Mg2SnSiN4 (space group #121) was studied in DFT (PBEsol), where its calculated smallest direct gap equals 1.834 eV.
Hg2CdSeTe2 (space group #156) was studied in PET-OMat-S (machine-learned potential), where its volume equals 35 Å³ per atom.
CdHgZn2S4 (space group #121) was studied in DFT (PBEsol), where its volume equals 22 Å³ per atom.
TiRhCuSn (space group #216) was studied in LAK (remark: doubtful: the gap is so narrow that the bands may be crossed or inverted), where its calculated band gap equals 0.1 eV.